Relaxed structures from a DFT study of randomly placed Zr atoms on Ru sites in Ru (P63/mmc); 3.1 per 100 lattice sites

They can include metastable forms, forms that only their symmetry keeps from distorting, and reference structures, such as a clean host or a free molecule. Many lattices were held, and may come from another functional. Learned potentials proposed many of the starting structures, and made any amorphous part.

A periodic cell (186 Ru and 6 Zr atoms), relaxed in PBEsol with the lattice free:
192
Lattice="5.394 -9.345 -8.5325 10.788 0.0015 8.5307 -5.397 -9.347 8.5328" pbc="T T T"
Ru 5.342 -10.907 -5.383
Ru 6.747 -8.519 -5.398
Ru 4.047 -8.567 -5.343
Zr 6.735 -10.171 -3.278
Ru 5.347 -7.731 -3.262
Ru 2.69 -12.461 -3.204
Ru 5.358 -12.525 -3.186
Ru 3.985 -10.115 -3.195
Ru 2.705 -7.782 -3.232
Ru 8.137 -7.721 -3.247
Ru 4.033 -5.438 -3.223
Ru 9.473 -10.076 -3.126
Ru 2.692 -15.566 -1.074
Ru 1.343 -13.245 -1.066
Ru 6.736 -13.226 -1.063
Ru 2.693 -10.92 -1.063
Ru 10.798 -10.904 -1.06
Ru 1.376 -8.587 -1.126
Ru 3.997 -8.588 -1.08
Ru 2.718 -6.286 -1.068
Ru 5.365 -6.176 -1.082
Ru 8.13 -6.165 -1.071
Zr 1.34 -3.896 -1.069
Ru 4.088 -3.903 -1.101
Ru 4.04 -13.254 -1.045
Ru 5.341 -10.963 -1.004
Ru 8.139 -10.963 -0.985
Ru 9.501 -8.564 -1.046
Zr 6.753 -8.525 -0.973
Ru 12.137 -8.53 -1.035
Ru -0.014 -17.121 1.045
Ru 2.708 -17.121 1.036
Ru 6.756 -5.482 1.026
Ru 5.398 -3.136 0.994
Ru 1.347 -14.795 1.062
Ru 4.044 -14.801 1.066
Ru 6.743 -14.8 1.075
Ru 0.006 -12.46 1.057
Ru 2.699 -12.47 1.071
Ru 5.394 -12.483 1.099
Ru 8.091 -12.485 1.106
Ru 10.767 -12.456 1.098
Ru 1.369 -10.183 1.07
Ru 6.742 -10.176 1.135
Ru 4.049 -10.126 1.08
Ru 9.441 -10.114 1.084
Ru 12.126 -10.117 1.086
Ru 14.828 -10.094 1.068
Zr -0.005 -7.796 1.074
Ru 2.745 -7.795 1.088
Ru 5.356 -7.777 1.138
Ru 8.132 -7.767 1.137
Ru 10.792 -7.79 1.08
Ru 13.491 -7.771 1.062
Ru 4.028 -5.451 1.057
Ru 9.444 -5.453 1.052
Ru 1.39 -5.439 1.144
Ru -0.033 -3.11 1.121
Ru 2.734 -3.101 1.103
Ru 1.341 -0.779 1.062
Ru 6.749 -3.981 3.115
Ru 9.462 -3.909 3.117
Ru 2.681 -1.571 3.142
Ru 4.024 -17.869 3.19
Ru -0.007 -15.553 3.164
Ru 2.692 -15.554 3.168
Ru 5.392 -15.566 3.197
Ru 8.097 -15.569 3.204
Ru -1.34 -13.237 3.17
Ru 1.351 -13.24 3.191
Ru 4.044 -13.239 3.201
Ru 6.742 -13.238 3.203
Ru 9.436 -13.247 3.215
Ru 12.129 -13.24 3.212
Ru -0.002 -10.893 3.198
Ru 2.697 -10.911 3.208
Ru 5.38 -10.914 3.224
Ru 8.105 -10.912 3.225
Ru 10.785 -10.903 3.198
Ru 13.476 -10.898 3.197
Ru 4.038 -8.595 3.23
Ru 6.743 -8.578 3.195
Ru 9.45 -8.582 3.222
Ru 12.14 -8.57 3.2
Ru 2.698 -6.252 3.223
Ru 5.4 -6.23 3.213
Ru 8.089 -6.216 3.229
Ru 10.786 -6.24 3.169
Ru 13.494 -6.226 3.173
Ru -1.372 -3.906 3.222
Ru 1.348 -3.88 3.205
Ru 4.022 -3.949 3.211
Zr 5.429 -1.572 3.22
Ru -1.384 -8.584 3.253
Ru 1.373 -8.587 3.259
Ru -0.013 -6.206 3.279
Ru 12.135 -5.48 5.244
Ru 5.393 -17.131 5.314
Ru 8.097 -17.112 5.336
Ru 1.346 -14.808 5.319
Ru 4.047 -14.781 5.316
Ru 6.749 -14.785 5.333
Ru 9.443 -14.784 5.335
Ru 12.133 -14.8 5.335
Ru 0.003 -12.454 5.306
Ru 2.703 -12.457 5.338
Ru 5.394 -12.462 5.332
Ru 8.089 -12.466 5.338
Ru 10.778 -12.461 5.339
Ru -2.668 -12.442 5.269
Ru -1.343 -10.132 5.33
Ru 1.343 -10.137 5.345
Ru 4.053 -10.128 5.331
Ru 6.736 -10.137 5.329
Ru 9.441 -10.147 5.324
Ru 12.125 -10.146 5.323
Ru -2.707 -7.768 5.341
Ru -0.004 -7.795 5.325
Ru 5.383 -7.792 5.339
Ru 8.083 -7.792 5.317
Ru 10.785 -7.793 5.338
Ru 4.045 -5.464 5.343
Ru 6.723 -5.512 5.345
Ru 9.455 -5.489 5.319
Ru 2.726 -3.177 5.338
Zr 8.056 -3.095 5.303
Ru 10.818 -3.079 5.253
Ru 2.7 -7.8 5.356
Ru -1.374 -5.457 5.351
Ru 1.352 -5.455 5.365
Ru 5.323 -3.151 5.423
Ru 6.745 -0.689 5.411
Ru 1.36 -13.238 7.435
Ru -2.689 -10.858 7.441
Ru 2.715 -10.905 7.446
Ru -1.344 -8.556 7.449
Ru 6.727 -8.573 7.449
Ru 9.407 -8.595 7.407
Ru 1.346 -8.549 7.447
Ru 10.738 -6.25 7.411
Ru 9.435 -17.899 7.472
Ru 5.394 -15.567 7.455
Ru 8.099 -15.564 7.458
Ru 10.786 -15.558 7.458
Ru 4.049 -13.231 7.457
Ru 6.744 -13.237 7.468
Ru 9.437 -13.237 7.46
Ru -0.003 -10.902 7.467
Ru 5.398 -10.905 7.466
Ru 8.09 -10.906 7.454
Ru 10.775 -10.901 7.469
Ru -4.053 -8.561 7.467
Ru 4.042 -8.569 7.466
Ru -0.008 -6.239 7.473
Ru 2.697 -6.237 7.476
Ru 5.383 -6.244 7.487
Ru 8.095 -6.231 7.468
Ru 4.027 -3.917 7.519
Ru 6.716 -3.921 7.547
Ru 9.385 -3.917 7.512
Ru 8.103 -1.522 7.534
Ru 10.752 -1.502 7.454
Ru -1.363 -10.101 9.532
Ru 1.368 -10.1 9.525
Ru 6.746 -14.794 9.585
Ru 9.43 -14.793 9.586
Ru 2.69 -12.456 9.601
Ru 5.402 -12.451 9.571
Ru 8.086 -12.458 9.587
Ru 9.417 -10.177 9.588
Ru 4.06 -10.115 9.559
Ru 6.749 -10.121 9.6
Ru 0.002 -7.792 9.591
Ru 2.702 -7.779 9.59
Ru 5.389 -7.793 9.6
Ru 8.029 -7.785 9.596
Ru 4.043 -5.459 9.615
Ru 6.739 -5.466 9.629
Ru 9.4 -5.415 9.612
Ru 8.081 -3.104 9.598
Ru 2.77 -10.863 11.645
Ru 6.753 -13.241 11.719
Ru 5.394 -10.885 11.712
Ru 8.083 -10.897 11.709
Ru 4.042 -8.554 11.718
Ru 6.74 -8.561 11.736
Ru 1.372 -8.505 11.719
Ru 5.395 -6.223 11.741
Ru 8.092 -6.238 11.723
Ru 4.078 -10.07 13.848
Ru 6.739 -10.126 13.869
Ru 5.386 -7.775 13.86

A periodic cell (186 Ru and 6 Zr atoms), relaxed in PBEsol with the lattice free:
192
Lattice="-8.0898 9.3385 -4.2646 -2.6966 4.6699 12.7957 10.7898 9.3415 0.0001" pbc="T T T"
Ru -6.739 8.553 -3.2
Ru -5.393 10.89 -3.195
Ru -2.692 10.886 -3.2
Ru -4.014 13.152 -3.198
Ru -1.356 13.234 -3.195
Ru 0.008 15.533 -3.204
Ru 2.696 15.578 -3.201
Ru 1.37 17.914 -3.214
Ru -1.357 5.446 -1.078
Ru 1.292 5.383 -1.107
Ru -4.041 5.459 -1.101
Ru -5.387 7.78 -1.057
Ru -2.697 7.788 -1.089
Ru -0.079 7.768 -1.068
Zr 2.626 7.804 -1.075
Ru -6.733 10.126 -1.082
Ru -4.055 10.13 -1.083
Ru -1.345 10.113 -1.069
Ru 6.752 10.116 -1.086
Ru 1.323 10.195 -1.07
Ru -5.397 12.45 -1.065
Ru -2.691 12.446 -1.052
Ru 8.107 12.448 -1.103
Ru -0.012 12.461 -1.069
Ru 2.686 12.451 -1.077
Ru 5.408 12.47 -1.054
Ru 1.358 14.791 -1.077
Ru 4.041 14.811 -1.102
Ru 0.041 17.094 -1.129
Ru 2.702 17.118 -1.093
Ru 4.053 10.189 -1.05
Ru -1.339 14.787 -1.047
Ru -6.769 8.569 1.001
Ru -4.026 8.582 1.006
Ru 5.404 10.882 1.005
Ru 8.104 10.901 1.049
Ru 6.783 13.248 0.996
Ru 4.017 13.253 0.995
Ru 5.406 15.521 1.013
Ru -0.009 1.55 1.063
Ru 1.325 3.822 1.072
Ru -1.338 3.891 1.057
Ru -2.707 6.234 1.059
Ru -0.054 6.242 1.056
Ru 5.459 6.214 1.052
Ru -1.35 8.565 1.071
Ru 1.29 8.619 1.118
Ru 4.083 8.613 1.087
Ru 6.758 8.558 1.089
Ru -8.095 10.895 1.06
Ru -5.39 10.888 1.076
Ru -2.702 10.894 1.057
Ru -0.005 10.911 1.073
Ru 2.698 10.889 1.074
Ru -6.735 13.21 1.094
Ru -4.055 13.203 1.095
Ru -1.35 13.237 1.07
Ru 1.344 13.237 1.064
Ru -2.71 15.519 1.089
Ru 0.025 15.514 1.066
Ru 2.699 15.582 1.055
Zr -1.35 17.901 1.068
Ru 1.397 17.914 1.052
Zr 2.702 6.156 1.18
Ru 6.793 10.105 3.132
Ru 0.005 3.107 3.212
Ru -3.973 5.459 3.203
Ru -1.341 5.457 3.208
Zr -5.39 7.792 3.197
Ru -2.636 7.779 3.205
Ru 0.003 7.771 3.212
Ru 5.363 7.753 3.156
Ru -1.356 10.116 3.194
Ru 1.351 10.143 3.223
Ru 4.024 10.083 3.236
Ru 9.431 10.115 3.2
Ru -6.763 10.176 3.201
Ru -4.025 10.176 3.2
Ru -5.4 12.446 3.203
Ru 2.643 12.445 3.194
Ru 8.158 12.446 3.184
Ru -8.096 12.453 3.212
Ru -2.687 12.45 3.203
Ru -0.007 12.47 3.208
Zr 5.404 12.464 3.194
Ru -4.045 14.784 3.213
Ru -1.361 14.796 3.198
Ru 1.349 14.789 3.207
Ru 3.98 14.803 3.191
Ru 2.645 17.127 3.205
Ru 1.347 19.454 3.191
Ru 1.312 5.417 3.276
Ru 4.081 5.404 3.273
Ru 2.691 7.818 3.258
Ru -2.722 17.096 3.264
Ru 0.027 17.125 3.255
Ru -2.697 6.242 5.337
Ru 2.691 6.218 5.336
Ru -1.342 8.557 5.339
Ru -8.094 10.902 5.34
Ru -5.393 10.888 5.328
Ru -2.695 10.897 5.335
Ru -0.006 10.89 5.319
Ru 2.7 10.881 5.312
Ru 8.123 10.95 5.328
Ru -9.435 13.238 5.346
Ru -6.741 13.228 5.332
Ru -4.055 13.226 5.33
Ru -1.361 13.246 5.313
Ru 1.342 13.23 5.347
Ru -5.393 15.549 5.327
Ru -0.023 15.565 5.327
Ru 2.723 15.588 5.31
Ru -1.35 17.899 5.326
Ru 0.026 20.242 5.347
Ru -1.348 3.9 5.351
Ru -0.015 6.232 5.363
Ru -4.012 8.584 5.391
Ru 1.334 8.559 5.356
Ru 3.999 8.558 5.363
Ru 5.357 10.916 5.403
Ru 4.028 13.273 5.382
Ru 6.788 13.251 5.4
Ru 5.397 15.533 5.387
Ru -2.699 15.554 5.355
Ru -4.046 17.895 5.358
Ru 1.351 17.921 5.351
Ru 4.023 17.925 5.383
Ru -5.392 7.785 7.446
Ru -1.363 10.111 7.439
Ru -2.713 12.443 7.435
Ru -0.042 12.427 7.405
Ru 2.732 12.413 7.412
Ru -1.337 14.795 7.447
Ru 1.358 14.847 7.388
Ru 1.343 5.448 7.474
Ru -1.348 5.453 7.477
Ru -2.692 7.775 7.483
Ru -0.002 7.775 7.472
Ru 2.692 7.774 7.474
Ru -6.734 10.14 7.469
Ru -4.05 10.132 7.476
Ru 1.356 10.123 7.454
Ru 4.052 10.105 7.48
Ru 6.751 10.154 7.544
Ru -8.087 12.458 7.475
Ru -5.403 12.45 7.454
Ru 5.402 12.468 7.455
Ru 8.112 12.454 7.496
Ru -6.736 14.778 7.464
Ru -4.049 14.782 7.462
Ru 4.031 14.803 7.493
Ru 6.763 14.8 7.5
Ru -5.391 17.101 7.458
Ru -2.688 17.119 7.465
Ru 0.001 17.127 7.45
Ru 2.699 17.134 7.479
Ru -1.329 19.462 7.463
Ru 1.351 19.467 7.46
Ru 0.016 21.796 7.464
Ru -0.013 10.817 9.544
Ru -1.427 13.262 9.536
Zr 1.402 13.264 9.481
Ru -2.687 6.225 9.598
Ru 0.001 6.217 9.609
Ru -1.352 8.541 9.58
Ru 1.346 8.54 9.582
Ru -4.041 8.563 9.59
Ru 2.721 10.839 9.586
Ru -8.088 10.905 9.593
Ru -5.401 10.9 9.587
Ru -2.688 10.905 9.587
Ru 5.385 10.902 9.615
Ru -6.744 13.226 9.593
Ru -4.057 13.232 9.577
Ru 4.123 13.234 9.613
Ru 6.755 13.23 9.605
Ru -2.7 15.566 9.584
Ru -0.042 15.614 9.603
Ru 2.74 15.634 9.589
Ru 5.401 15.569 9.595
Ru -1.338 17.907 9.581
Ru 1.344 17.905 9.597
Ru 4.053 17.918 9.584
Ru -1.349 5.445 11.734
Ru -2.698 7.765 11.723
Ru 0.003 7.788 11.732
Ru 1.407 10.064 11.678
Ru 4.061 10.111 11.734
Ru 5.416 12.45 11.733
Ru 6.753 14.79 11.74
Ru 2.767 12.425 11.778

A periodic cell (186 Ru and 6 Zr atoms), relaxed in PBEsol with the lattice free:
192
Lattice="1.3546 -2.3394 12.7892 -12.1488 -7.0107 -0.0031 6.7445 -11.6778 -4.2565" pbc="T T T"
Ru 2.667 -12.437 -3.268
Ru -5.395 -17.119 -3.237
Ru -2.696 -17.118 -3.186
Ru -4.044 -14.785 -3.183
Ru -1.376 -14.784 -3.211
Ru 1.35 -14.785 -3.181
Ru -0.031 -12.453 -3.241
Ru 5.423 -12.462 -3.242
Ru 4.034 -10.115 -3.163
Ru -4.042 -17.908 -1.074
Ru -5.406 -15.565 -1.063
Ru -2.713 -15.561 -1.074
Ru -0.041 -15.592 -1.127
Ru -6.756 -13.23 -1.075
Ru -4.056 -13.234 -1.066
Ru -1.354 -13.235 -1.059
Ru 1.267 -13.198 -1.142
Ru -8.095 -10.906 -1.063
Ru -5.412 -10.907 -1.088
Ru -2.712 -10.886 -1.078
Ru -0.024 -10.895 -1.082
Ru 2.622 -10.852 -1.146
Ru 5.463 -10.855 -1.126
Ru -6.767 -8.574 -1.097
Ru -4.089 -8.591 -1.124
Ru -1.317 -8.576 -1.135
Ru 1.358 -8.557 -1.068
Ru 4.053 -8.526 -1.121
Ru -2.694 -6.177 -1.133
Ru 0.001 -6.229 -1.072
Ru 2.697 -6.213 -1.073
Ru 1.354 -3.886 -1.066
Zr 4.017 -13.219 -1.029
Ru -5.355 -17.114 1.043
Ru -4.081 -10.195 1.019
Ru -8.111 -7.796 1.05
Ru -5.48 -7.777 1.01
Zr -2.665 -7.762 0.973
Ru -6.752 -5.463 1.036
Ru -4.097 -5.428 1.026
Ru -1.299 -5.394 1.046
Ru -2.691 -3.144 0.992
Ru -2.686 -17.132 1.054
Ru -6.726 -14.757 1.065
Ru -4.058 -14.799 1.071
Ru -1.407 -14.793 1.066
Zr 1.372 -14.784 1.056
Ru -8.101 -12.466 1.063
Ru -5.421 -12.465 1.061
Ru -2.71 -12.462 1.059
Ru 5.461 -12.498 1.133
Ru -0.047 -12.412 1.067
Ru -1.349 -10.175 1.081
Zr 4.039 -10.156 1.066
Ru -9.449 -10.12 1.059
Ru -6.744 -10.114 1.064
Ru 1.277 -10.105 1.07
Ru -10.794 -7.806 1.076
Ru 0.064 -7.766 1.065
Ru 2.677 -7.735 1.061
Ru 1.355 -5.446 1.069
Ru 0.002 -3.099 1.059
Ru 2.666 -12.446 1.154
Ru -4.054 -3.961 3.13
Ru -4.043 -17.876 3.154
Ru -1.357 -17.919 3.224
Ru -5.417 -15.58 3.191
Ru -2.703 -15.576 3.197
Ru 6.742 -13.273 3.181
Ru -6.752 -13.245 3.208
Ru -4.052 -13.242 3.202
Ru -1.347 -13.247 3.202
Ru 4.043 -13.233 3.176
Ru -5.436 -10.957 3.197
Ru -8.091 -10.91 3.191
Ru -2.668 -10.949 3.197
Ru -0.008 -10.904 3.229
Ru -9.45 -8.567 3.198
Ru -6.816 -8.579 3.19
Ru 1.376 -8.56 3.211
Ru -8.088 -6.239 3.189
Ru -5.422 -6.167 3.193
Ru -2.666 -6.168 3.244
Ru -0.006 -6.24 3.195
Ru 2.709 -6.232 3.209
Ru -1.298 -3.932 3.203
Ru 1.364 -3.889 3.201
Ru 0.062 -1.564 3.191
Ru -0.037 -15.593 3.258
Ru 2.72 -15.595 3.27
Ru 1.331 -13.219 3.289
Ru 2.67 -10.909 3.295
Ru 5.439 -10.919 3.277
Zr -4.088 -8.59 3.291
Ru -1.271 -8.59 3.252
Ru 4.057 -8.528 3.259
Zr -4.045 -19.465 5.336
Ru -5.423 -17.077 5.35
Ru -2.668 -17.081 5.342
Ru -6.738 -14.792 5.349
Ru -4.057 -14.802 5.334
Ru 1.335 -14.8 5.32
Ru 4.059 -14.79 5.348
Ru -8.097 -12.47 5.328
Ru -5.406 -12.465 5.341
Ru -2.7 -12.462 5.337
Ru -9.44 -10.144 5.311
Ru -6.74 -10.133 5.323
Ru 4.052 -10.121 5.326
Ru -8.092 -7.788 5.328
Ru -6.778 -5.502 5.341
Ru 1.36 -5.456 5.333
Ru 0.021 -3.126 5.305
Ru -0.008 -17.144 5.354
Ru -1.366 -14.788 5.35
Ru -0.022 -12.461 5.359
Ru 2.696 -12.473 5.36
Ru 5.337 -12.465 5.362
Ru -4.051 -10.184 5.394
Ru -1.37 -10.13 5.355
Ru 1.331 -10.108 5.361
Ru -10.792 -7.798 5.353
Ru -5.445 -7.776 5.397
Ru -2.647 -7.776 5.387
Ru 0.031 -7.789 5.357
Ru 2.698 -7.781 5.352
Ru -4.033 -5.523 5.351
Ru -1.325 -5.462 5.358
Ru -2.614 -3.161 5.405
Ru 2.686 -15.576 7.444
Ru 4.04 -13.223 7.444
Ru -9.412 -8.602 7.41
Ru -4.046 -17.868 7.522
Ru -1.363 -17.918 7.464
Ru -5.403 -15.565 7.468
Ru -2.7 -15.567 7.475
Ru -0.009 -15.577 7.464
Ru -6.747 -13.24 7.467
Ru -4.051 -13.244 7.46
Ru -1.35 -13.237 7.462
Ru 1.34 -13.24 7.456
Ru 6.716 -13.241 7.512
Ru -8.089 -10.914 7.451
Ru -5.413 -10.915 7.475
Ru -2.686 -10.91 7.489
Ru -0.001 -10.901 7.472
Ru 2.704 -10.897 7.464
Ru 5.409 -10.905 7.467
Ru -6.747 -8.584 7.471
Ru -4.038 -8.572 7.452
Ru -1.327 -8.579 7.479
Ru 1.367 -8.566 7.466
Ru 4.055 -8.556 7.463
Ru -5.395 -6.212 7.476
Ru -2.699 -6.228 7.482
Ru 0.015 -6.231 7.456
Ru 2.709 -6.231 7.469
Ru -1.327 -3.912 7.5
Ru 1.369 -3.894 7.464
Ru -5.402 -17.124 9.595
Ru -6.752 -14.793 9.596
Ru -4.053 -14.802 9.589
Ru -1.357 -14.796 9.599
Ru -8.085 -12.468 9.592
Ru -5.397 -12.477 9.595
Ru -2.702 -12.481 9.577
Ru -0.015 -12.473 9.573
Ru 2.672 -12.443 9.563
Ru -9.418 -10.186 9.587
Ru -6.757 -10.128 9.584
Ru -4.057 -10.124 9.572
Ru -1.354 -10.124 9.6
Ru 1.36 -10.106 9.579
Ru 4.042 -10.114 9.564
Ru -8.038 -7.789 9.594
Ru -5.391 -7.795 9.587
Ru -2.712 -7.791 9.564
Ru 0.023 -7.788 9.575
Ru 2.701 -7.793 9.595
Ru -4.052 -5.472 9.617
Ru -1.352 -5.463 9.597
Ru 1.358 -5.451 9.593
Ru -0.014 -3.178 9.593
Ru -8.095 -10.914 11.72
Ru -6.74 -8.574 11.725
Ru -4.033 -8.569 11.704
Ru -5.397 -6.229 11.721
Ru -2.714 -6.236 11.706
Ru 0.029 -6.224 11.693
Ru -1.343 -3.897 11.745
Ru 1.373 -3.888 11.7
Ru -9.402 -8.593 11.772
